DFT results

Within r2SCAN ΔSCF on r2SCAN+rVV10 geometries, a surface Hf atom (bonded to 5 O and H; 0.9 Å below the adsorbate-free surface's top heavy atom; one of 2 alike) beside reacted GeH4 (split into GeH3 (on O) and H (on Hf)) on clean monoclinic HfO2(001) surface (coverage = 0.95/nm2) (remark: its lab check passed, but had no case like this; the surface is metastable, as it has a lower form; its calibration, in a metal, may not carry over; other products may be lower; less sure for a transition metal in a compound) is found to have a core-level Hf 4f7/2 binding energy (from the vacuum level of the adsorbate-free surface, calibrated to one measured line) of 22.11 eV.